Compound	Symmetry	System	Method	Remark	Result
Bi2SeO6	Ccce, no. 68	(110) surface plane, 5.3 Å thick film	HSE06	-	ionization potential 7.2 eV
Ni2In3	P-3m1	Li substituting for Ni, 1 in 12	r2SCAN	-	lattice constant a 4.386 Å; lattice constant c 5.330 Å; mean distance from the doped site to its 11 nearest neighbours 2.783 Å; change in volume per atom 0.938 %
Ta5Ru6Pt	C2/m, no. 12	neutral ruthenium-site vacancy (V_Ru) (next to 1 Pt, 5 Ru and 7 Ta), relative to the pure elements, supercell of 24 atoms	PBEsol	doubtful: it relaxed to a cell whose proportions differ from the given one's by over 8%	formation energy 2.2 eV
CsMnO6At	P312, no. 149	neutral cesium self-interstitial (Cs_i), supercell size: 27 atoms	r2SCAN	-	largest shift of a host atom 0.560 Å